{"formula": "dimerized Si(100)-(2×1) slab with one Si–OH and one Si–H bond per dimer (all Si–OH on the same side of the row)", "case": "band of the antisymmetric deformation of CH3 bonded to C (mixed with the scissor of CH2 bonded to C and N; antisymmetric deformation of CH3 bonded to N; 7 modes per cell) at the reacting site after the step O-H* + Hf(NEtMe)4 → O-Hf(NEtMe)3* + HNEtMe, 1.2 nm² surface cell", "xc": "r2SCAN+rVV10", "remark": "the product may have lower forms", "share of the assigned vibration in the band [%]": 61}
{"formula": "amorphous SiO2 slab bearing 4.1 OH per square nanometer of surface", "case": "band of the bend of CH bonded to two C and Hf (mixed with the C-C stretch of CH bonded to two C and Hf; the highest in wavenumber of 5 such; 2 modes per cell) at the reacting site before the step O-H* + O-Hf(C5H5)(NMe2)2* → (O)2Hf(C5H5)(NMe2)* + HNMe2 (earlier: HfCp(NMe2)3 binds at O-H and loses NMe2 as HNMe2), 1.5 nm² surface cell", "xc": "r2SCAN+rVV10", "remark": "one small patch, and a learned potential made the glass", "share of the assigned vibration in the band [%]": 56}